| Compound | Method | Shortest bond from adsorbate C to surface Ru [Å] | Longest C-C bond length within the adsorbate [Å] | C-H bond length within the adsorbate [Å] |
|---|---|---|---|---|
| CH2C(C)C(C)CH/Ru(10-11) adsorption system | rev-vdW-DF2 | 2.04 | 1.49 | 1.10 |